compound	symmetry	system	functional	remark	ΔEf [eV]
Ba₂Au₄In₃Sb	P-4m2	neutral missing gold atom (site 1 of 3), 30-atom cell, from the pure elements	PBEsol	doubtful: it relaxed to a cell whose proportions differ from the given one's by over 8%	0.85
Fr3TeSe	P-6	neutral Te-on-Se antisite, 30-atom cell, from the pure elements	MS-PBEl	doubtful: it includes the strain energy of another functional's geometry	0.34
CaLa₂CoBi	P4/mmm	neutral missing lanthanum atom, 30-atom cell, from the pure elements	r2SCAN+rVV10	-	1.86
Ga4BAs4Sb	R3m	neutral Sb-on-As antisite (site 3 of 4), 40-atom cell, from the pure elements	vdW-DF2	-	0.60
La₂Pt₄AuSn₃	P-4m2	neutral platinum antisite on the lanthanum site, 30-atom cell, from the pure elements	HSE06	doubtful: it includes the strain energy of another functional's geometry	3.75
PtPd₂Ag₃	P-3m1	neutral platinum antisite on the silver site, 36-atom cell, from the pure elements	PBEsol	-	0.14
Cd₄STe₃	R3m	neutral missing cadmium atom (site 3 of 4), 32-atom cell, from the pure elements	MACE-MPA-0+D3(BJ) (machine-learned potential)	-	1.86
InAlSb₂	P-4m2	neutral antimony antisite on the aluminum site, 32-atom cell, from the pure elements	HSE06	doubtful: it includes the strain energy of another functional's geometry	1.90
Sc₅PS₄	Immm	neutral missing sulfur atom (site 2 of 2), 30-atom cell, from the pure elements	r2SCAN	-	4.35
Ag₅Al	Pmmn	neutral missing silver atom (site 2 of 3), 24-atom cell, Al-rich	PET-OMAD-S (machine-learned potential)	-	0.83
In₂GaAlAs₄	P-4m2	neutral missing indium atom, 32-atom cell, from the pure elements	r2SCAN+rVV10	-	3.88
In₆NP₅	P3m1	neutral nitrogen antisite on the indium site (site 1 of 6), 36-atom cell, from the pure elements	r2SCAN	-	4.51